Computed values

formula  symmetry  method  Fermi-level density of states projected onto silicon p orbitals [per eV per atom of any kind]
PtCaSi3  I4mm  r2SCAN  0.168